{"formula": "Sn(100) coating on SnO2-terminated BaSnO3(001)", "xc": "r2SCAN+rVV10 with HSE06 band edges", "n-type Schottky barrier [eV]": -0.22}
{"formula": "Au on GaN(000-1)", "xc": "r2SCAN with HSE06 band edges", "remark": "this method failed its lab check", "n-type Schottky barrier [eV]": 0.69, "p-type Schottky barrier [eV]": 2.46, "experimental value": "Au on GaN: Schottky barrier for electrons = 1 eV (approximate), Schottky barrier for holes = 1.9 eV (chemically cleaned, air-exposed surface, SXPS)"}
{"formula": "amorphous Hf0.9Y0.1O1.95 on 4H-SiC", "xc": "dielectric-dependent PBE0", "remark": "a learned potential made the glass", "calculated energy gap of the insulator [eV]": 6.170}
{"formula": "Ni3Ir gate electrode on HfSiO4", "xc": "DFT (r2SCAN)", "remark": "a learned potential made the glass; this method failed a lab check: effective work function on HfO₂", "effective metal work function [eV]": 4.605}
{"formula": "In(101) on HfO2(111) (baddeleyite structure)", "xc": "r2SCAN+rVV10 with HSE06 band edges", "n-type Schottky barrier [eV]": 1.42}
{"formula": "La3Sn7/CdS(10-10) stack", "xc": "DFT (r2SCAN)", "interfacial energy [J/m²]": -0.81}
{"formula": "Ti2Pd3 on Ge(001)", "xc": "r2SCAN with HSE06 band edges", "remark": "this method failed its lab check", "n-type Schottky barrier [eV]": 0.62, "p-type Schottky barrier [eV]": 0.03}
{"formula": "C2 Ni5Ge3(001)/Fm-3m Al(100)", "xc": "r2SCAN+rVV10", "work of separation [J/m²]": 3.19, "shortest interatomic distance across the interface [Å]": 2.33, "work function of the film minus that of the substrate [eV]": 0.38}
{"formula": "P-31m Ta2N(10-10)/P4_2/nmc Zn3P2(001)", "xc": "r2SCAN+rVV10 with HSE06 band edges", "remark": "this method failed a lab check: a barrier's change between two metals on one substrate", "n-type Schottky barrier [eV]": 0.79, "p-type Schottky barrier [eV]": 0.38}
{"formula": "Fm-3m ThP(100)/Cmc2_1 Gd3GaO6(110)", "xc": "r2SCAN+rVV10", "remark": "this method failed a lab check: work of separation", "work of separation [J/m²]": 1.31}
{"formula": "Pnma Co2Si(001)/P2_1/m V2O5(001)", "xc": "r2SCAN+rVV10", "remark": "this method failed a lab check: work of separation", "work of separation [J/m²]": 1.33}
{"formula": "P6_3/mmc La(0001)/P-62m Pd2Si(0001)", "xc": "r2SCAN+rVV10", "work of separation [J/m²]": 3.14, "shortest interatomic distance across the interface [Å]": 2.99, "work function of the film minus that of the substrate [eV]": -1.15}
{"formula": "Cmc2_1 Si2N2O(010)/Im-3m Ta(100)", "xc": "r2SCAN+rVV10", "remark": "an idealized interface; this method failed its lab check", "clamped-ion inverse interface capacitance [m²/F]": -1.3, "extra SiO₂-equivalent thickness with electronic screening only [Å]": -0.4}
{"formula": "Fd-3m MgAl2O4(110)/Pm-3m FeCo(110)", "xc": "r2SCAN+rVV10", "remark": "this method missed its lab check", "out-of-plane electronic dielectric constant of the film": 2.94}
{"formula": "monolayer ZrS3 on Ir(100)", "xc": "r2SCAN+rVV10", "remark": "the sheet didn't stay whole", "work of separation without relaxation [J/m²]": 2.856, "sheet-to-surface distance [Å]": 2.047, "WF of the contact [eV]": 5.741, "sheet-induced vacuum level shift [eV]": -0.788}
{"formula": "TaNi3 on In2AsP(001)", "xc": "DFT (r2SCAN)", "interfacial energy [J/m²]": 0.63}
{"formula": "crystalline V3HfN4 gate electrode on HfO2, with 4.5 interfacial O atoms per nm²", "xc": "r2SCAN with HSE06 band edges", "remark": "a learned potential made the glass; doubtful", "p-type Schottky barrier [eV]": 3.025}
{"formula": "P63/mmc WB2(0001) on P-3m1 PtS2(0001)", "xc": "r2SCAN+rVV10", "remark": "this method failed a lab check: work of separation", "work of separation [J/m²]": 2.83}
{"formula": "I4/mcm Co2B(101) on Pnma Sb2Se3(100)", "xc": "r2SCAN+rVV10", "remark": "this method failed a lab check: work of separation", "work of separation [J/m²]": 1.95}
{"formula": "P-3m1 Co2AlSi2(0001) on I-42d CdSiAs2(110)", "xc": "r2SCAN+rVV10", "remark": "this method failed a lab check: work of separation", "work of separation [J/m²]": 1.32}
{"formula": "AlAs/GaAs0.9375Sb0.0625 heterojunction, (001) orientation, at the in-plane lattice constant of GaAs", "xc": "HSE06 + SOC", "conduction band discontinuity ΔE_c (positive if higher in the second layer) [eV]": -0.137, "valence band discontinuity ΔE_v (positive if higher in the first layer) [eV]": -0.701, "calculated E_g(first layer) [eV]": 1.971, "calculated E_g(second layer) [eV]": 1.133}
{"formula": "R-3m PtCoO2(0001)/P3_221 SiO2(01-11)", "xc": "r2SCAN+rVV10", "remark": "this method failed a lab check: work of separation", "work of separation [J/m²]": 2.32}
{"formula": "Mg0.5Ta0.5O1.27N0.32 on 4H-SiC", "xc": "r2SCAN with hybrid band edges", "remark": "a learned potential made the glass", "hole tunneling barrier [eV]": 1.619}
{"formula": "P4/mcc NbTe4(100)/P4_2/mnm SnO2(110)", "xc": "r2SCAN+rVV10 with HSE06 band edges", "remark": "this method failed a lab check: a barrier's change between two metals on one substrate", "n-type Schottky barrier [eV]": -0.30, "p-type Schottky barrier [eV]": 3.16}
{"formula": "P-31m Ta2N(10-10)/C2/c LuNbO4(010)", "xc": "r2SCAN+rVV10 with HSE06 band edges", "remark": "this method failed a lab check: a barrier's change between two metals on one substrate", "n-type Schottky barrier [eV]": 0.47, "p-type Schottky barrier [eV]": 4.73}
{"formula": "CoSi/Ga2AsSb(110) stack", "xc": "r2SCAN with HSE06 band edges", "remark": "this method failed a lab check: a barrier's change between two contacts on one III–V crystal; this method failed a lab check: a barrier's change between two nitrides or other such compounds on Si or Ge", "n-type Schottky barrier [eV]": 0.14, "p-type Schottky barrier [eV]": 0.28}
{"formula": "Mo(110) coating on BaWO4(101)", "xc": "r2SCAN+rVV10", "separation between the metal and substrate slabs [Å]": 2.32}
{"formula": "Sc on AlGaSb2(110)", "xc": "r2SCAN with HSE06 band edges", "remark": "this method failed a lab check: a barrier's change between two contacts on one III–V crystal; this method failed a lab check: a barrier's change between two nitrides or other such compounds on Si or Ge", "n-type Schottky barrier [eV]": 0.53, "p-type Schottky barrier [eV]": 0.32}
{"formula": "As in place of Si at the interface of SiO2 on Si(110), abrupt model", "case": "1.59×10¹⁴ per cm²", "xc": "DFT (r2SCAN)", "remark": "a nearly equal site gives another shift; energies inside the oxide are probably several eV too high; an idealized interface; this method failed its lab check", "dopant energy on the O sublattice deep inside SiO2, relative to the primary interface site [eV]": 0.81}
{"formula": "HfRh/GaN(10-10) stack", "xc": "r2SCAN with HSE06 band edges", "remark": "this method failed its lab check", "n-type Schottky barrier [eV]": 0.62, "p-type Schottky barrier [eV]": 2.53}
{"formula": "TaZr gate electrode on HfO2", "xc": "DFT (r2SCAN)", "remark": "a learned potential made the glass; this method failed a lab check: effective work function on HfO₂", "effective metal work function [eV]": 3.556}
{"formula": "SnS/BiI3 bilayer", "xc": "r2SCAN+rVV10 with HSE06 band edges", "conduction band discontinuity ΔE_c (positive if higher in the top layer) [eV]": 1.633}